Computed values

r2SCAN predicts that LaHfPd4Al2 (No. 187) has a colour parameter L* of 67, a CIELAB a* of 9, a colour coordinate b* of -6 and a C* value in CIELAB color space of 11. r2SCAN+rVV10 predicts that Rb6Au2ICl3 (No. 12) has a calculated Eg^dir of 3.43 eV and a calculated Eg (with SOC) of 3.26 eV. r2SCAN predicts that Ce3Sn5 (No. 63) has a relative change in magnetic moment per unit volumetric strain, (dM/M)/(dV/V) of 0.59 and a bulk modulus of elasticity of 56.4 GPa. r2SCAN predicts that V3Cr2Pd (No. 123) has a DOS at the Fermi level of 0.84 per eV per atom. r2SCAN+rVV10 gives Cs3TlU2Se6 (No. 12) a b-axis electron effective mass of 14 m0. r2SCAN gives LaGa4Al2 (Immm) an imaginary part of the interband dielectric function at 3 eV of 23 and an imaginary part of the interband dielectric function at 5 eV of 7.8. r2SCAN+U gives ZrVF6 (No. 225) a paramagnetic Curie temperature θp of -23 K. r2SCAN gives MgNiIn3 (P21/m) a per-atom electron population of the occupied Ni(3d) states of 9.0, a nickel 3d band centre (filled states only, Fermi level at zero) of -1.79 eV, a per-atom electron population of the occupied In(5s) states of 1.2, an indium 5s band centre (filled states only, Fermi level at zero) of -5.80 eV, a per-atom electron population of the occupied In(5p) states of 2.3 and an indium 5p band centre (filled states only, Fermi level at zero) of -3.45 eV.